Simulation summary

MgZr2N (space group R3m) by GGA-PBEsol (remark: without LO-TO splitting) -> top optical phonon 530 cm⁻¹
Ni-Pd-Au-Sn compound NiPdAu2Sn8 (space group I4/mmm, no. 139) by LDA (remark: doubtful: it includes the strain energy of another functional's geometry) -> energy of formation -0.21 eV per atom
mercury gallium chloride HgGaCl (space group P3m1, no. 156) by vdW-DF-cx -> computed band gap 0.57 eV
K5AuO2Te (space group P4/mmm, no. 123) by MACE-MPA-0+D3(BJ) (machine-learned potential) -> lowest optical phonon at the zone centre (negative if imaginary) 61.34 cm⁻¹
barium iron rhodium phosphide BaFeRhP2 (space group I-4m2, no. 119) by HSE -> volume 18.6 Å³ per atom
Sr-Zn-Al compound SrZn2Al2 (space group P4/mmm, no. 123) by optPBE-vdW -> volume 21.1 Å³ per atom
Mg5CdS2Se2Te2 (space group P1) by r²SCAN -> lowest optical phonon at the zone centre (negative if imaginary) 48.19 cm⁻¹
Al2BAs3 (space group P3m1, no. 156), uniaxial [0001] strain of -0.5% by PET-OMAD-S (machine-learned potential) -> volume 19.8 Å³ per atom
Li2PbGeS4 (space group I-42m, no. 121), uniaxial [001] strain of +2.4% by r²SCAN (remark: without LO-TO splitting) -> top optical phonon 389 cm⁻¹
cesium rubidium lithium phosphide CsRbLi4P2 (space group Pmm2, no. 25) by HSE -> density 2.646 g/cm³, mean distance to the nearest neighbour 2.742 Å, lattice constant a 4.340 Å, lattice constant b 6.867 Å, lattice constant c 6.488 Å, mean distance from P to its 6 nearest neighbours 2.529 Å
Re-Al-Pb compound ReAlPb (space group I4mm, no. 107) by PET-OMat-S (machine-learned potential) (remark: without LO-TO splitting) -> top optical phonon 305 cm⁻¹
Ca-La-Zn compound CaLa2Zn3 (space group P4/mmm, no. 123) by GGA-PBEsol -> elastic constant C33 71.20 GPa, elastic constant C44 32.98 GPa, Drude plasma energy (mean over directions) 3.635 eV, Drude plasma energy (in the basal plane) 3.694 eV, Drude plasma energy (along c) 3.514 eV, resistivity times mean free path, ρλ (mean over directions) 17.61 10⁻¹⁶ Ω m²
Cs4BiAsSb4 (space group Fmm2, no. 42) by GGA-PBEsol -> elastic Debye temperature 80.48 K
cadmium magnesium sulfide CdMg3S4 (space group R3m, no. 160), P = 0.5 GPa by r²SCAN (remark: without LO-TO splitting) -> top optical phonon 402 cm⁻¹
Sc-Ni-Cu-Zn compound ScNiCuZn (space group F-43m, no. 216) by BEEF-vdW -> energy of formation -0.33 eV per atom
vanadium telluride V2Te (space group I4/mmm, no. 139) by AM05 (remark: without LO-TO splitting) -> top optical phonon 260 cm⁻¹